Simulation summary

Compound	Symmetry	System	Functional	Remark	Result
4H-CSi	-	complex formed by a Ti substitutional on Si and a Cl substitutional on C, 4H polytype, charge +2, spin 1/2, on the quasi-cubic site of C and the quasi-cubic site of Si, about Cs symmetry, nucleus: Ti with 4 C at 1.96 to 2.34 Å, 1 Cl at 2.42 Å and 1 Si at 2.62 Å, part of the defect and with the most spin	PBEsol on HSE06 geometries	not checked against measurements	quadrupole coupling eQVzz/h of ⁴⁷Ti 56.7 MHz
rutile TiO2	P42/mnm	vanadium (V, which isn't a vacancy) on Ti's site, charge -1, spin 1, about D2h symmetry, nucleus: Ti with 6 O at 1.93 to 2.00 Å, 3.57 Å from the atom with the most spin, mean of 4 alike	hybrid DFT (HSE06)	not checked against measurements	quadrupole coupling eQVzz/h of ⁴⁷Ti -20.5 MHz; field-gradient asymmetry η 0.50
monoclinic ZrO2	P21/c	N on O's site next to Ti on Zr's site, charge +2, spin 1/2, on the O site with 3 Zr at a mean 2.09 Å, about C1 symmetry, nucleus: Ti with 6 O at 1.92 to 2.28 Å and 1 N at 2.02 Å, part of the defect, 2.02 Å from the atom with the most spin	PBEsol on HSE06 geometries	not checked against measurements	quadrupole coupling eQVzz/h of ⁴⁷Ti -40.0 MHz
beta-Ga<sub>2</sub>O<sub>3</sub>	#12	complex formed by a Ti substitutional on Ga and a Li substitutional on Ga, charge +1, spin 1, on the Ga site with 4 O at a mean 1.84 Å and the Ga site with 6 O at a mean 2.00 Å, about C1 symmetry, nucleus: Ti with 6 O at 1.75 to 2.21 Å, part of the defect, 4.55 Å from the atom with the most spin	DD-PBE0 on HSE06 geometries	not checked against measurements; the sign means little, as η is near 1	quadrupole coupling eQVzz/h of ⁴⁷Ti 29.3 MHz
tetragonal O<sub>3</sub>SrTi	-	Ni substitutional on Ti, charge -1, spin 1/2, about C1 symmetry, nucleus: Ti with 6 O at 1.89 to 2.04 Å, 3.89 Å from the atom with the most spin	hybrid DFT (HSE06)	not checked against measurements; some of the distortion may be the host's own; the sign means little, as η is near 1	quadrupole coupling eQVzz/h of ⁴⁷Ti 4.24 MHz; field-gradient asymmetry η 0.95
monoclinic HfO<sub>2</sub>	#14	complex formed by a Ti substitutional on Hf and an Al substitutional on Hf, charge 0, spin 1/2, about C1 symmetry, nucleus: Ti with 7 O at 1.89 to 2.31 Å, part of the defect, 2.24 Å from the atom with the most spin	r2SCAN on HSE06 geometries	not checked against measurements; a lower, rearranged state exists	quadrupole coupling eQVzz/h of ⁴⁷Ti 41.6 MHz
beta-Si3N4	P63/m	C on Si's site next to Ti on Si's site, charge +1, spin 1/2, about C1 symmetry, nucleus: Ti with 4 N at 1.85 to 1.97 Å, part of the defect, 3.33 Å from the atom with the most spin	r2SCAN on HSE06 geometries	not checked against measurements	quadrupole coupling eQVzz/h of ⁴⁷Ti 40.3 MHz
tetragonal HfO<sub>4</sub>Si	#141	complex formed by a Ti substitutional on Hf and a F substitutional on O, charge 0, spin 1/2, about Cs symmetry, nucleus: Ti with 7 O at 2.01 to 2.33 Å, part of the defect and with the most spin	r2SCAN on HSE06 geometries	not checked against measurements; the sign means little, as η is near 1	quadrupole coupling eQVzz/h of ⁴⁷Ti -35.6 MHz